Computed values

When Au grain-boundary diffusion in the Σ = 11 (113)[1-10] symmetric tilt GB of FCC Ir is calculated with PBEsol (remark: the same calculation in r2SCAN missed its lab check), the segregation energy relative to the most stable site in bulk Ir (negative = favourable) is -0.43 eV.